* tantalum mononitride [P$\bar{6}$m2], cleavage along a (10$\bar{1}$0) plane doped with Si at N sites, WC prototype, Si coverage 2.95 nm⁻², i.e. 1 Si per 4 primitive in-plane cells, charge-neutral supercell, cut through an interplanar gap of 1.70 Å, one face N-terminated and the other Ta-terminated: r2SCAN (remark: r2SCAN probably overstates the clean faces' magnetism; the guest affects this cut only indirectly) tensile stress across the cleavage plane when rigidly opened by 2.2 Å 2.79 GPa
* OH⁻ attack on Si(SiH$_{3}$)$_{3}$–Cl (molecular model of silicon after a halogen etch) in water with rupture of the Si–Cl bond, without additional explicit water molecules, etchant 1 mol L⁻¹, direct path (no adduct): LC-ωPBE-D3(BJ)/SMD//B3LYP-D4 (remark: this method missed its lab check; no saddle was found, so a constrained structure stands in for it; with so few waters the separated reactants lie too high, so the etchant seems too reactive) free-energy barrier from the separated reactants for Si–O bond formation and Si–Cl bond cleavage at 25 °C 26.1 kJ/mol